Simulation summary

monoclinic ZrO<sub>2</sub>, N<sub>O</sub>-Ga<sub>Zr</sub>, defect charge +3, O site with CN = 3, C1 point symmetry by PBEsol at r2SCAN's lattice => smallest bond length r(N–O) at the defect centre 1.302 Å
hafnium zirconium oxide HfZrO<sub>4</sub> (Pc), Ti<sub>Hf</sub>-N<sub>O</sub>, C1-symmetry defect of charge +1 at a 3-fold coordinated oxygen site, polar orthorhombic structure with alternating (001) layers of hafnium and zirconium by HSE06 at r2SCAN's lattice => d(N–O) at the defect 1.472 Å